Calculated properties

We ran MACE-MPA-0 (machine-learned potential) on Ca4PCl5 (#12) (uniaxially strained by +2% along [100]) and found that its strain-induced change in total energy is 1.818 meV/atom and its σ (uniaxial, tension positive) is 0.973 GPa.